Simulation summary

## KNa2SbI6 (space group P4/m)
r2SCAN meta-GGA results
conduction-band effective mass: 0.12 m_0

## Na2CuClBr2 (space group P3m1), lattice fixed to that of Ag2CuClBr2
DFT (PBE) results
conduction-band effective mass: 0.31 m_0

## ScInSi2O7 (space group C2/m)
AM05 results
conduction-band effective mass: 0.50 m_0

## KNaMnF4 (space group I4mm)
DFT (PBEsol) results
conduction-band effective mass: 0.56 m_0

## GeSc2Se2Te2 (space group I-4m2)
DFT (PBE) results
conduction-band effective mass: 0.49 m_0

## MoW3S2Se6, sheet, +2% biaxial strain in its plane
GFN1-xTB (tight binding) results
conduction-band effective mass: 0.46 m_0

## In2SbBr, two-dimensional structure, lattice fixed to that of In2SbCl
vdW-DF-C09 results
conduction-band effective mass: 0.35 m_0

## Na2TaNbO6 (space group P4/mmm), [100] axis strained uniaxially by -4.5%
revTPSS results
remark: doubtful
conduction-band effective mass: 0.36 m_0